DFT results

- Ti7Al6 (R-3m), neutral Ti-on-Al antisite, 52-atom cell, Al-rich: r²SCAN formation enthalpy 2.04 eV
- intermetallic Hf6GaBi2 (P-62m, no. 189), neutral Bi monovacancy, 27-atom supercell, referenced to the pure elements: HSE06 (remark: doubtful: it includes the strain energy of another functional's geometry) formation enthalpy 3.96 eV
- indium gallium phosphide InGa5P6 (P-4m2, no. 115), neutral Ga-on-P antisite (site 2 of 3), 24-atom supercell, referenced to the pure elements: WC (remark: doubtful: it includes the strain energy of another functional's geometry) formation enthalpy 1.98 eV
- Ba2ZrGeO6 (Fm-3m, no. 225), neutral Ge monovacancy, 40-atom supercell, referenced to the pure elements: r2SCAN+D3(BJ)-ATM formation enthalpy 11.99 eV
- intermetallic Pd14CuBi (Amm2, no. 38), neutral Cu-on-Pd antisite (site 2 of 7), 32-atom supercell, referenced to the pure elements: HSE06 (remark: doubtful: it includes the strain energy of another functional's geometry) formation enthalpy -0.44 eV
- CoNiW2P4 (P-3m1), neutral Ni-on-Co antisite, 32-atom cell, from the pure elements: LDA (remark: doubtful: it includes the strain energy of another functional's geometry) formation enthalpy 0.28 eV
- Sc2Bi3SbTe9 (P1), neutral Sb-on-Bi antisite (site 3 of 3), 30-atom cell, from the pure elements: SCAN+rVV10 (remark: doubtful: it includes the strain energy of another functional's geometry) formation enthalpy 0.10 eV
- yttrium nickel aluminum silicide Y2NiAl4Si2 (I4/mmm, no. 139), neutral Ni-on-Si antisite, 36-atom supercell, referenced to the pure elements: PBEsol (remark: doubtful: it relaxed to a cell whose proportions differ from the given one's by over 8%) formation enthalpy 0.23 eV
- Sn2Pt2S7Te (Cm, no. 8), neutral Pt-on-S antisite (site 5 of 5), 24-atom supercell, referenced to the pure elements: HSE06 formation enthalpy 1.65 eV
- lanthanum manganese selenide LaMn4Se8 (R-3m, no. 166), neutral Se monovacancy (site 2 of 2), 26-atom supercell, referenced to the pure elements: PBEsol (remark: doubtful: the cells may differ in a second way, such as a distortion that only some of them made, so their differences needn't come from the stated change) formation enthalpy 1.48 eV
- InAl3As4 (P-4m2), neutral As vacancy (site 5 of 5), 32-atom cell, from the pure elements: PBEsol formation enthalpy 3.58 eV
- intermetallic TiAgAl3 (R3m, no. 160), neutral Al-on-Ti antisite, 35-atom supercell, referenced to the pure elements: r²SCAN formation enthalpy -0.17 eV
- intermetallic YHf2Ni9 (C2/m, no. 12), neutral Hf-on-Ni antisite (site 3 of 3), 36-atom supercell, referenced to the pure elements: rMS-RPBEl (remark: doubtful: it includes the strain energy of another functional's geometry) formation enthalpy 0.89 eV
- Ga4Al4P7As (R3m, no. 160), neutral Al-on-Ga antisite (site 3 of 4), 48-atom supercell, referenced to the pure elements: HSE06 (remark: doubtful: it includes the strain energy of another functional's geometry) formation enthalpy -0.43 eV
- yttrium thallium bismuth sulfide YTl2BiS4 (P2/m, no. 10), neutral Bi-on-Tl antisite (site 1 of 2), 32-atom supercell, referenced to the pure elements: PET-MAD-S 1.6 (machine-learned potential) formation enthalpy 2.03 eV
- Hf4C2SiGe (P-6m2), neutral Ge-on-C antisite, 32-atom cell, from the pure elements: PET-MAD-S 1.6 (machine-learned potential) formation enthalpy 3.19 eV
- LaAgGeTe3 (P2_1/m, no. 11), neutral Te-on-Ge antisite, 24-atom supercell, referenced to the pure elements: PET-OMat-S (machine-learned potential) formation enthalpy 1.30 eV
- scandium indium gallium nitride ScIn6GaN8 (C2/m, no. 12), neutral N monovacancy (site 2 of 4), 32-atom supercell, referenced to the pure elements: HSE06 (remark: doubtful: it includes the strain energy of another functional's geometry) formation enthalpy 1.92 eV
- strontium magnesium rhodium germanide SrMgRh2Ge2 (P4mm, no. 99), neutral Rh monovacancy, 24-atom supercell, referenced to the pure elements: r²SCAN formation enthalpy 1.94 eV
- palladium oxide Pd2O3 (Cmmm, no. 65), neutral interstitial Pd, Pd-rich limit, 30-atom supercell: r²SCAN (remark: doubtful: two programs disagree under PBEsol) formation enthalpy 2.62 eV
- intermetallic Ba2InGa7 (P-4m2, no. 115), neutral Ga monovacancy (site 2 of 5), 30-atom supercell, referenced to the pure elements: SevenNet-0 (machine-learned potential) formation enthalpy 0.60 eV
- MgSc4C2S (P-6m2, no. 187), neutral S-on-C antisite, 32-atom supercell, referenced to the pure elements: OFR2 (remark: doubtful: it includes the strain energy of another functional's geometry) formation enthalpy -2.18 eV
- intermetallic Nb4Rh (R-3m, no. 166), neutral C interstitial defect, Nb-rich limit, 35-atom supercell: N12 (remark: doubtful: it includes the strain energy of another functional's geometry) formation enthalpy -0.26 eV
- CdIn2SiAs4 (I-42m, no. 121), neutral Cd-on-In antisite, 32-atom supercell, referenced to the pure elements: optB86b-vdW (remark: doubtful: it includes the strain energy of another functional's geometry) formation enthalpy 0.77 eV